compound	space group	theory	result	expt.
Pd8Bi3Te	Cm	r²SCAN	Te-site Vzz -10.7 ×10²¹ V/m²; η of the EFG at Te 0.59	-
La2Ni4AgSb3	P-4m2	r²SCAN	interband ε2 at 0.5 eV 71; interband ε2 at 0.75 eV 31; interband ε2 at 1 eV 24; interband ε2 at 1.25 eV 19; interband ε2 at 1.5 eV 16; interband ε2 at 2 eV 15	-
LBO (LiB3O5)	Pna21	r²SCAN	modulus of elasticity in shear 49.3 GPa; Young's modulus 125 GPa; Poisson's ratio σ 0.26; theoretical density 2.48 g/cm³; B 86.5 GPa; universal elastic anisotropy (AU) 1.8	density = 2.47 g/cm³ (single crystal, X-ray density, X-ray diffraction)
CoPt3O8	R-3m	r2SCAN+rVV10	magnetic moment 0.00 Bohr magnetons per atom	-